| Crystal | Symmetry | Functional | Magnetization M [μ_B/atom] |
|---|---|---|---|
| Ag₂KVF₆ (silver potassium vanadium fluoride) | Fm3̄m | DFT (r2SCAN) | 0.18 |